First-principles data

optB88-vdW predicts that In₂Al₅PAs₆ (Cm) has a volume of 24.7 Å³/atom.